First-principles data

K2CdSiTe4 (Fmm2) (+0.75% equibiaxial strain in (010)) was studied in PBEsol, where its reciprocal of the direction-averaged inverse hole effective mass equals 0.591 m0, its ΔE vs. the undeformed cell equals 0.494 meV/atom and its average in-plane stress (tensile positive) equals 0.330 GPa.

GeBi6Te10 (R-3m) was studied in PET-MAD-S 1.6+D3(BJ) (machine-learned potential), where its volume per atom equals 34 Å3/atom.